Calculated properties

formula & case & method & remark & bond length O-Ga [Å] & bond length O-Mo (to the adsorbate) [Å] \\
\hline
pristine surface of amorphous InGaZnO4 & surface O atom (bonded to Ga, and to Mo of the adsorbate; 0.2 Å below the adsorbate-free surface's top heavy atom) beside intact adsorbed MoF6, coverage 0.86 per nm² & r2SCAN+rVV10 & one small patch, and a learned potential made the glass; partly dissociated, with a bond stretched by over 18%; a bond of the surface opens & 1.88 & 1.77 \\